Simulation summary

thermally activated atomic layer deposition of Ir on iridium (211) from (η⁵-C5H5)Ir(1,5-COD), O2 and H2 dosed in that order, doses: 10 Pa for 2 s then 100 Pa for 10 s then 100 Pa for 10 s, with 5 s purges, cod: 1,5-cyclooctadiene | a mean-field microkinetic model on rev-vdW-DF2 (worse than guessing on published processes) (remark: this model missed its lab check; every site acts as a step edge in the model; the precursor already loosens a ligand as it lands; the model has no sink for the precursor's carbon, so any that stays limits growth; by-products leave only because the model's crowding weakens their binding; self-limited growth) | net Ir GPC at 200 °C 1.2 atoms/nm² | net Ir GPC at 300 °C 1.6 atoms/nm²
thermal ALD of IrSi on Si-terminated IrSi(011) (axes b < a < c) from Ir(EtCp)(cod), then Si2Cl6, then H2, doses: 10 Pa for 2 s then 100 Pa for 10 s then 100 Pa for 10 s, with 5 s purges, cod: 1,5-cyclooctadiene | a mean-field microkinetic model on rev-vdW-DF2 (worse than guessing on published processes) (remark: this model missed its lab check; growth from the precursor alone may be false; the model has no sink for the precursor's carbon, so any that stays limits growth; no growth of IrSi; that may be false, as this functional puts deposition too far uphill) | net Ir GPC at 100 °C 0.00 atoms/nm² | net Si GPC at 100 °C 0.00 atoms/nm²